Computed values

formula, case, functional, remark, "q(EF = E_VBM), a-In₂O₃ [e]", thermodynamically stable charge state for EF at the a-In₂O₃ CBM [e]
an O vacancy with 2 La in place of 2 Hf beside it near the interface of amorphous HfO2 on amorphous In2O3, 5.4 Å into the amorphous HfO2 from interface 1, TASK, one site in one model; shallow levels aren't counted, 2, 0.00